| Compound | Symmetry | System | Method | Remark | Formation energy E_f [eV] |
|---|---|---|---|---|---|
| Hg3Cd4MgS8 | P3m1 | neutral Cd vacancy (site 2 of 4), 48-atom cell, chemical potentials of the pure elements | SevenNet-l3i5 (machine-learned potential) | - | 2.95 |
| Zn3Be2SSe4 | I-4m2 | neutral Zn-on-S antisite, 50-atom cell, chemical potentials of the pure elements | r2SCAN meta-GGA | - | 5.31 |
| Al4Pd4Ca3 | I-42m | neutral Al-on-Pd antisite, 33-atom cell, chemical potentials of the pure elements | GGA-PBEsol | - | 1.43 |
| CeOsSi3 | I4mm | neutral Ce vacancy, 25-atom cell, from the pure elements | GGA-PBEsol | - | 4.86 |
| TaNbW2C3 | R3m | neutral W vacancy (3-fold site), 28-atom cell, from the pure elements | PET-MAD-S 1.6 (machine-learned potential) | - | 2.69 |
| SrCa2YPd | P4/mmm | neutral Ca vacancy (site 2 of 2), 30-atom cell, from the pure elements | r²SCAN+SOC | doubtful: it includes the strain energy of another functional's geometry | 1.34 |
| FrRb2Ag3As2 | R-3m | neutral F interstitial, 32-atom cell, from the pure elements | r2SCAN meta-GGA | doubtful | -2.90 |
| Sn5Ge5Si6 | P1 | neutral Sn-on-Ge antisite (site 1 of 5), 32-atom cell, chemical potentials of the pure elements | r2SCAN meta-GGA | - | 0.08 |
| GaCuSi2O6 | R3 | neutral Ga-on-Cu antisite, 40-atom cell, chemical potentials of the pure elements | HSE06 hybrid DFT | doubtful: it includes the strain energy of another functional's geometry | 2.37 |
| Al5AsSb4 | Imm2 | neutral O interstitial defect, 50-atom cell, chemical potentials of the pure elements | r2SCAN meta-GGA | - | -1.54 |
| Nb3Cu | P4/nmm | neutral Cu vacancy, 32-atom cell, Cu-rich | PET-OMat-S (machine-learned potential) | - | 1.45 |
| Al6CuPt | Pmmm | neutral Al vacancy (site 2 of 3), 32-atom cell, chemical potentials of the pure elements | GGA-PBEsol | - | 1.22 |
| Cd2Mg2S3Te | Cmmm | neutral Te vacancy, 32-atom cell, chemical potentials of the pure elements | mBEEF | doubtful: it includes the strain energy of another functional's geometry | 1.01 |
| Ru3Ge7 | Im-3m | neutral Ge vacancy (4-fold site), 40-atom cell, Ge-rich | BEEF-vdW | doubtful: it includes the strain energy of another functional's geometry | 1.83 |
| Gd3InO6 | Cmc21 | neutral Gd vacancy (site 1 of 2), 40-atom cell, from the pure elements | PET-OMat-S (machine-learned potential) | - | 12.69 |
| Al4Mg8Ca | C2/m | neutral Mg-on-Al antisite, 26-atom cell, chemical potentials of the pure elements | revTPSS | doubtful: it includes the strain energy of another functional's geometry | 0.21 |
| Ge3Si13 | Pmm2 | neutral Li interstitial defect, 32-atom simulation cell, Ge-rich chemical potentials | HSE06 hybrid DFT | doubtful: it includes the strain energy of another functional's geometry | 0.51 |
| HfY2P3 | I4/mmm | neutral Hf vacancy, 30-atom cell, chemical potentials of the pure elements | HSE06 hybrid DFT | doubtful: it includes the strain energy of another functional's geometry | 3.57 |
| Ti2SiGe3 | C222 | neutral Ge vacancy (10-fold site), 36-atom cell, chemical potentials of the pure elements | r2SCAN meta-GGA | - | 1.43 |
| Sc2Cu2Bi | P4/mbm | neutral Cu vacancy, 30-atom cell, from the pure elements | vdW-DF-cx | doubtful: it includes the strain energy of another functional's geometry | 0.68 |
| Al3CuNiPt3 | R3 | neutral Al vacancy, 32-atom cell, chemical potentials of the pure elements | MACE-MPA-0 (machine-learned potential) | - | 2.86 |
| BeCs4P2 | R-3m | neutral Cs vacancy (16-fold site), 28-atom cell, chemical potentials of the pure elements | WC | doubtful: it includes the strain energy of another functional's geometry | 1.60 |
| TaPd9Ga2 | P4/mmm | neutral Ga-on-Ta antisite, 48-atom cell, from the pure elements | GGA-PBEsol | - | 0.69 |
| Sr2Ni4GeSi | P-3m1 | neutral Ni vacancy (next to 3 Ge and 3 Ni), 32-atom cell, from the pure elements | MACE-MPA-0 (machine-learned potential) | - | 0.48 |
| Al6As5Sb | Pmm2 | neutral Al vacancy (site 2 of 4), 48-atom cell, chemical potentials of the pure elements | r2SCAN meta-GGA | - | 4.60 |
| Al4Ni2IrRu | R-3m | neutral Ir vacancy, 32-atom cell, chemical potentials of the pure elements | r2SCAN meta-GGA | - | 1.47 |
| Sn3Rh9Y3Si2 | P-62m | neutral Sn-on-Si antisite, 34-atom cell, chemical potentials of the pure elements | r2SCAN meta-GGA | - | 1.83 |
| Sn4Cu3Ag9 | Pm | neutral Ag vacancy (site 2 of 9), 32-atom cell, chemical potentials of the pure elements | GGA-PBEsol | - | 0.51 |
| Rb2CaMgBi2 | P-4m2 | neutral Rb-on-Ca antisite, 24-atom cell, from the pure elements | HSE06 hybrid DFT | doubtful: it includes the strain energy of another functional's geometry | 2.84 |
| Ge3Si2 | C2/c | neutral Ge-on-Si antisite (next to 4 Ge), 50-atom simulation cell, Ge-rich chemical potentials | DFT-LDA | doubtful: it includes the strain energy of another functional's geometry | -0.02 |
| SnGe | P21 | neutral Sn vacancy (site 3 of 3), 24-atom simulation cell, Sn-rich chemical potentials | GGA-PBEsol | - | 1.74 |
| Sn2Ba2Sb3 | P-1 | neutral Sn-on-Sb antisite (site 2 of 3), 28-atom cell, chemical potentials of the pure elements | GGA-PBEsol | - | 0.13 |